Calculated properties

formula  symmetry  functional  result
NpCsBr₆  R3̄m, #166  r2SCAN+U  electrons per atom (filled shells, Cs 5p) 6.0; band centre from the valence band top (filled shells, Cs 5p) -6.90 eV; electrons per atom (filled shells, Np 6d) 2.4; electrons per atom (filled shells, Np 5f) 3.8; band centre from the valence band top (filled shells, Np 5f) -1.40 eV; electrons per atom (filled shells, Br 4p) 5.2
Er(IO₃)₃·2H₂O  P1̄, #2  r2SCAN+rVV10  electrons per atom (filled shells, O 2p) 4.9; band centre from the valence band top (filled shells, O 2p) -2.34 eV
Zn₄Sr₃Si₄  Immm, #71  r²SCAN  electrons per atom (filled shells, Zn 3d) 10; band centre from the Fermi level (filled shells, Zn 3d) -7.72 eV; electrons per atom (filled shells, Si 3p) 4.0; band centre from the Fermi level (filled shells, Si 3p) -2.62 eV
PbTi2O6  C2/m  r²SCAN  electrons per atom (filled shells, Pb 6s) 1.0; band centre from the valence band top (filled shells, Pb 6s) -6.78 eV; electrons per atom (filled shells, Pb 6p) 0.8; band centre from the valence band top (filled shells, Pb 6p) -3.36 eV; electrons per atom (filled shells, Ti 3d) 1.9; band centre from the valence band top (filled shells, Ti 3d) -2.89 eV
ZnZrMg₂  P4mm, #99  r²SCAN  electrons per atom (filled shells, Zr 4d) 3.6; band centre from the Fermi level (filled shells, Zr 4d) -1.33 eV; electrons per atom (filled shells, Zn 3d) 10; band centre from the Fermi level (filled shells, Zn 3d) -7.40 eV
In₂Zn₂Y  I4/mmm, #139  r²SCAN  electrons per atom (filled shells, Y 4d) 2.3; band centre from the Fermi level (filled shells, Y 4d) -2.04 eV; electrons per atom (filled shells, Zn 3d) 9.9; band centre from the Fermi level (filled shells, Zn 3d) -7.77 eV; electrons per atom (filled shells, In 5s) 1.2; band centre from the Fermi level (filled shells, In 5s) -6.18 eV
ReTiSi  P6̄2m, #189  r²SCAN  electrons per atom (filled shells, Ti 3d) 2.9; band centre from the Fermi level (filled shells, Ti 3d) -2.21 eV; electrons per atom (filled shells, Re 5d) 6.2; band centre from the Fermi level (filled shells, Re 5d) -2.64 eV; electrons per atom (filled shells, Si 3p) 3.0; band centre from the Fermi level (filled shells, Si 3p) -3.96 eV
Au₅Cs₈At  I4̄, #82  r²SCAN  electrons per atom (filled shells, Cs 5p) 6.0; band centre from the Fermi level (filled shells, Cs 5p) -10.90 eV; electrons per atom (filled shells, Au 5d) 10; band centre from the Fermi level (filled shells, Au 5d) -4.27 eV; electrons per atom (filled shells, At 6p) 5.7; band centre from the Fermi level (filled shells, At 6p) -4.34 eV
PtTe₂Se₂  C2/m, #12  r2SCAN+rVV10  electrons per atom (filled shells, Pt 5d) 8.8; band centre from the Fermi level (filled shells, Pt 5d) -4.41 eV; electrons per atom (filled shells, Te 5s) 1.9; band centre from the Fermi level (filled shells, Te 5s) -11.98 eV; electrons per atom (filled shells, Te 5p) 3.8; band centre from the Fermi level (filled shells, Te 5p) -3.95 eV
CaY5Rh6  Immm  r²SCAN  electrons per atom (filled shells, Y 4d) 2.0; band centre from the Fermi level (filled shells, Y 4d) -2.44 eV; electrons per atom (filled shells, Rh 4d) 8.5; band centre from the Fermi level (filled shells, Rh 4d) -2.31 eV
HfPd8Sb2  Immm  r²SCAN  electrons per atom (filled shells, Hf 5d) 2.7; band centre from the Fermi level (filled shells, Hf 5d) -3.36 eV; electrons per atom (filled shells, Pd 4d) 9.3; band centre from the Fermi level (filled shells, Pd 4d) -3.34 eV; electrons per atom (filled shells, Sb 5s) 1.6; band centre from the Fermi level (filled shells, Sb 5s) -10.39 eV
RhLiNaCl₆  P3̄1c, #163  r²SCAN  electrons per atom (filled shells, Rh 4d) 7.4; band centre from the Fermi level (filled shells, Rh 4d) -2.81 eV; electrons per atom (filled shells, Cl 3p) 5.4; band centre from the Fermi level (filled shells, Cl 3p) -2.11 eV
DyNpPo4  Imm2  r2SCAN+rVV10  electrons per atom (filled shells, Dy 5d) 2.0; band centre from the Fermi level (filled shells, Dy 5d) -2.22 eV; electrons per atom (filled shells, Np 6d) 2.2; band centre from the Fermi level (filled shells, Np 6d) -2.74 eV; electrons per atom (filled shells, Np 5f) 4.1; band centre from the Fermi level (filled shells, Np 5f) -0.73 eV
La2Cu2I  P-6m2  r2SCAN+rVV10  electrons per atom (filled shells, I 5p) 5.2; band centre from the Fermi level (filled shells, I 5p) -5.08 eV
GaIn₂Sr₄  R3̄m, #166  r²SCAN  electrons per atom (filled shells, In 5s) 1.6; band centre from the Fermi level (filled shells, In 5s) -5.14 eV; electrons per atom (filled shells, In 5p) 3.1; band centre from the Fermi level (filled shells, In 5p) -1.00 eV; electrons per atom (filled shells, Ga 4s) 1.8; band centre from the Fermi level (filled shells, Ga 4s) -5.63 eV
TiZr₃Ba₄O₁₂  I4mm, #107  r²SCAN  electrons per atom (filled shells, Ba 5p) 5.9; band centre from the valence band top (filled shells, Ba 5p) -10.55 eV; electrons per atom (filled shells, Zr 4d) 1.9; band centre from the valence band top (filled shells, Zr 4d) -2.89 eV; electrons per atom (filled shells, Ti 3d) 2.0; band centre from the valence band top (filled shells, Ti 3d) -2.63 eV
CsSH  I4/m, #87  r2SCAN+rVV10  electrons per atom (filled shells, Cs 5p) 6.0; band centre from the valence band top (filled shells, Cs 5p) -7.57 eV; electrons per atom (filled shells, H 1s) 0.8; band centre from the valence band top (filled shells, H 1s) -6.54 eV; electrons per atom (filled shells, S 3p) 5.0; band centre from the valence band top (filled shells, S 3p) -1.14 eV
Co₂CeCs₂O₆  R3̄m, #166  r2SCAN+U  electrons per atom (filled shells, Cs 5p) 5.9; band centre from the valence band top (filled shells, Cs 5p) -6.89 eV; electrons per atom (filled shells, Ce 5d) 1.5; band centre from the valence band top (filled shells, Ce 5d) -2.84 eV; electrons per atom (filled shells, Ce 4f) 0.9; band centre from the valence band top (filled shells, Ce 4f) -1.39 eV
SbOF  Pbca, #61  r2SCAN+rVV10  electrons per atom (filled shells, Sb 5s) 1.6; band centre from the valence band top (filled shells, Sb 5s) -5.66 eV; electrons per atom (filled shells, Sb 5p) 1.4; band centre from the valence band top (filled shells, Sb 5p) -3.49 eV; electrons per atom (filled shells, O 2p) 5.0; band centre from the valence band top (filled shells, O 2p) -3.15 eV
Mg2PtNpO8  Cmmm  r²SCAN  electrons per atom (filled shells, O 2p) 4.8; band centre from the Fermi level (filled shells, O 2p) -2.95 eV
AlGa₃Ba₂  Fmmm, #69  r²SCAN  electrons per atom (filled shells, Al 3p) 2.5; band centre from the Fermi level (filled shells, Al 3p) -2.00 eV
FeNiAgF₆  P3̄1c, #163  r2SCAN+U  electrons per atom (filled shells, Ag 4d) 9.9; band centre from the valence band top (filled shells, Ag 4d) -0.61 eV; electrons per atom (filled shells, Ni 3d) 8.1; band centre from the valence band top (filled shells, Ni 3d) -3.03 eV; electrons per atom (filled shells, Fe 3d) 5.5; band centre from the valence band top (filled shells, Fe 3d) -7.01 eV
LaNi2Si  Cmcm  r²SCAN  electrons per atom (filled shells, La 5d) 2.3; band centre from the Fermi level (filled shells, La 5d) -2.65 eV; electrons per atom (filled shells, La 4f) 0.2; band centre from the Fermi level (filled shells, La 4f) -1.86 eV; electrons per atom (filled shells, Ni 3d) 8.9; band centre from the Fermi level (filled shells, Ni 3d) -2.11 eV
PtSmGe₂  Immm, #71  r²SCAN  electrons per atom (filled shells, Ge 4p) 2.8; band centre from the Fermi level (filled shells, Ge 4p) -3.58 eV
K₂TeO₄  Fddd, #70  r²SCAN  electrons per atom (filled shells, O 2p) 5.0; band centre from the valence band top (filled shells, O 2p) -1.19 eV
Sn₂YLa₃  Ibam, #72  r²SCAN  electrons per atom (filled shells, La 5d) 2.1; band centre from the Fermi level (filled shells, La 5d) -1.52 eV; electrons per atom (filled shells, La 4f) 0.1; band centre from the Fermi level (filled shells, La 4f) -1.12 eV; electrons per atom (filled shells, Y 4d) 2.0; band centre from the Fermi level (filled shells, Y 4d) -1.53 eV
Bi₃Pt₂Sb  P2₁, #4  r2SCAN+rVV10  electrons per atom (filled shells, Sb 5s) 1.7; band centre from the Fermi level (filled shells, Sb 5s) -9.40 eV; electrons per atom (filled shells, Sb 5p) 3.3; band centre from the Fermi level (filled shells, Sb 5p) -3.32 eV
Bi₄PtPd₃  Cm, #8  r²SCAN  electrons per atom (filled shells, Pd 4d) 9.4; band centre from the Fermi level (filled shells, Pd 4d) -3.04 eV; electrons per atom (filled shells, Pt 5d) 9.1; band centre from the Fermi level (filled shells, Pt 5d) -3.14 eV; electrons per atom (filled shells, Bi 6s) 1.9; band centre from the Fermi level (filled shells, Bi 6s) -10.97 eV
Ga₈PtZr₂  P4/mmm, #123  r²SCAN  electrons per atom (filled shells, Ga 4p) 2.0; band centre from the Fermi level (filled shells, Ga 4p) -4.32 eV
SnZn₄Mg₅  P4/mmm, #123  r²SCAN  electrons per atom (filled shells, Zn 3d) 10; band centre from the Fermi level (filled shells, Zn 3d) -7.69 eV; electrons per atom (filled shells, Sn 5s) 1.8; band centre from the Fermi level (filled shells, Sn 5s) -7.28 eV; electrons per atom (filled shells, Sn 5p) 3.4; band centre from the Fermi level (filled shells, Sn 5p) -3.26 eV
Zr2CrZn16  R3m  r²SCAN  electrons per atom (filled shells, Zr 4d) 3.8; band centre from the Fermi level (filled shells, Zr 4d) -1.86 eV; electrons per atom (filled shells, Cr 3d) 5.2; band centre from the Fermi level (filled shells, Cr 3d) -2.03 eV; electrons per atom (filled shells, Zn 3d) 10; band centre from the Fermi level (filled shells, Zn 3d) -7.89 eV
LaLi₃P₂  P3̄m1, #164  r²SCAN  electrons per atom (filled shells, La 5d) 2.0; electrons per atom (filled shells, La 4f) 0.2; band centre from the valence band top (filled shells, La 4f) -1.13 eV; electrons per atom (filled shells, P 3p) 4.4; band centre from the valence band top (filled shells, P 3p) -1.68 eV